Simulation summary

MoF6 adsorbed on clean Ru(10-10) (0.92 nm² cell) was studied in optB88-vdW//r2SCAN+rVV10 (remark: not checked against measurements; its electronic state is in doubt; r2SCAN+rVV10's magnetism here may be an artefact), where its non-dissociative adsorption energy (negative if bound) equals -2.82 eV.

Tricarbonyl(trimethylenemethane)ruthenium adsorbed on a full inhibitor layer of 1,2-ethanedithiol (bound by ethanedithiol → C2H5S2* + ½ H2; 3.4 per nm²), less one molecule per cell, on bare TiN(100) slab (1.78 nm² cell) was studied in r2SCAN+rVV10 (remark: not checked against measurements; the reference layer relaxed to a lower form), where its non-dissociative adsorption energy (negative if bound) equals -0.90 eV.

Within optB88-vdW//r2SCAN+rVV10, bis(diethylamino)silane adsorbed on a full inhibitor layer of aniline (bound by aniline → C6H6N* + ½ H2; 2.7 per nm²) on clean W(110) (1.48 nm² cell) (remark: not checked against measurements) is found to have a non-dissociative adsorption energy (negative if bound) of -1.03 eV.

Trihydrido(trimethylamine)aluminium adsorbed on a full inhibitor layer of (dimethylamino)trimethylsilane (bound by SiMe3(NMe2) + H* → SiC3H9* + C2H7N; 0.7 per nm²) on methylated a-SiO<sub>2</sub> slab modeling SiOCH, bearing 2.8 Si-CH<sub>3</sub> groups and 1.4 OH groups per nm² (1.45 nm² cell) was studied in r2SCAN+rVV10 (remark: not checked against measurements; one patch of a glass that a learned potential made; the slab may have a lower form), where its non-dissociative adsorption energy (negative if bound) equals -0.53 eV.

Within optB88-vdW//r2SCAN+rVV10, MoO2Cl2 adsorbed on a full inhibitor layer of bis(dimethylamino)dimethylsilane (bound by SiMe2(NMe2)2 + H* → SiC4H12N* + C2H7N; 1.7 per nm²) on a-HfO<sub>2</sub> (6.7 OH/nm²) (1.19 nm² cell) (remark: not checked against measurements; includes a rearrangement of the surface; one patch of a glass that a learned potential made) is found to have a non-dissociative adsorption energy (negative if bound) of -1.65 eV.

Within r2SCAN+rVV10, MoO2Cl2 adsorbed on a full inhibitor layer of aniline (bound by aniline → C6H6N* + ½ H2; 3.7 per nm²) on clean Cu(110) (1.08 nm² cell) (remark: not checked against measurements; it binds more strongly between the inhibitors) is found to have a non-dissociative adsorption energy (negative if bound) of -0.77 eV.

MoOF4 adsorbed on a full inhibitor layer of acetylacetone (enol) (bound by Hacac + OH* → C5H7O2* + H2O; 3.6 per nm²) on a-Al<sub>2</sub>O<sub>3</sub> (7.2 OH/nm²) (1.11 nm² cell) was studied in optB88-vdW//r2SCAN+rVV10 (remark: not checked against measurements; one patch of a glass that a learned potential made; the slab has a lower form), where its non-dissociative adsorption energy (negative if bound) equals -0.74 eV.